orthorhombic V-W compound VW (Imma), (001) slab, 8.7 Å thick layer | DFT-PBEsol | electronic density of states near the Fermi level (within about 0.2 eV): 0.885 states/eV per atom
tetragonal Sc-Hf-Cu compound Sc3HfCu2 (P4/mmm), (110) slab, 9.0 Å thick layer | DFT-PBEsol | E_vac − E_F: 3.5 eV
LaCoGe3 (I4mm), (100) surface, 8.6 Å film | optPBE-vdW | electronic density of states near the Fermi level (within about 0.2 eV): 0.602 states/eV per atom
HgZn7S7Te (Pm), Cl substituting for S (site 4 of 7), 14.3% Cl | DFT-r2SCAN | average of the 4 shortest interatomic distances from the doping site: 2.829 angstrom | ΔV_atom/V_atom: 8.142 %
monoclinic WAlO4 (tungsten aluminum oxide) (C2/m), (110) slab, 9.7 Å thick layer | MACE-MPA-0 (machine-learned potential) (remark: doubtful) | surface energy γ: 1.1 J m⁻²
tetragonal RuIrO4 (ruthenium iridium oxide) (I4_1md) | optB86b-vdW (remark: doubtful: it includes the strain energy of another functional's geometry) | formation energy from the elements: -1.1 eV/atom
wurtzite ZnSe (P63mc) | DFT-r2SCAN | calculated largest energy gap near the Fermi level: 1.918 eV | calculated occupied-unoccupied gap: 1.918 eV [experiment: band gap 2.83 eV (wurtzite)]
orthorhombic SrAg5Se4 (strontium silver selenide) (Immm), (100) slab, 6.3 Å thick layer | DFT-HSE06 (remark: doubtful: it includes the strain energy of another functional's geometry) | surface energy γ: 0.4 J m⁻²